cubic Laves phase GdAl2 by r2SCAN → partial DOS of Gd 5d states at EF per eV and Gd atom 0.57, partial DOS of Gd 4f states at EF per eV and Gd atom 0.029, partial DOS of Al 3p states at EF per eV and Al atom 0.15